{"compound": "Zr3Pd2Zn7", "space_group": "C2/m", "system": "neutral vacancy on the zirconium sublattice (VZr) (20-fold site), 36-atom simulation cell, with respect to the elemental phases", "method": "DFT-PBEsol", "defect formation energy [eV]": 3.8}